{"formula": "Ta3O6N", "sg": "Cm", "xc": "r2SCAN with the gap of HSE06, with independent particles", "film's extinction coefficient k at 193 nm": 1.48, "film's refractive index n at 193 nm": 2.42}
{"formula": "rhombohedral Bi2TeS2", "sg": "R3m", "xc": "r2SCAN", "calculated band gap [eV]": 1.11}
{"formula": "CdZnInSbTe2", "sg": "Cc", "xc": "HSE06", "calculated least direct gap [eV]": 1.31}
{"formula": "BaPtH3", "sg": "I4/mmm", "xc": "r2SCAN+rVV10", "bulk modulus [GPa]": 53}
{"formula": "monoclinic Hf3Zr2C2", "sg": "Cm", "xc": "r2SCAN", "spin polarisation of the current, negative for the minority spin [%]": 0.00, "lowest plasma frequency of any direction [eV]": 0.82, "highest plasma frequency of any direction [eV]": 2.08, "resistivity times mean free path [10⁻¹⁶ Ω m²]": 43.0, "resistivity times mean free path, along the best axis [10⁻¹⁶ Ω m²]": 31.6, "resistivity times mean free path, along the worst axis [10⁻¹⁶ Ω m²]": 122.4}
{"formula": "trigonal Sr6Ca2YO9", "sg": "P-3m1", "xc": "r2SCAN+rVV10", "magnetic moment [μB per atom]": 0.00}
{"formula": "rhombohedral RuOs3Ge4", "sg": "R3", "xc": "r2SCAN+rVV10", "volume [Å³ per atom]": 14.5}
{"formula": "orthorhombic RaBa2Cu2O5", "sg": "Cmcm", "xc": "r2SCANh", "band gap by r2SCANh [eV]": 2.13}